Calculated properties

| Formula | Space group | Functional | Remark | Magnetic moment per atom [μB/atom] |
|---|---|---|---|---|
| InCrF5 | #2 | r2SCAN+U+rVV10 | the magnetic order is undecided | 0.00 |
| LaCl3 | Pm-3m | DFT (PBE) | - | 0.00 |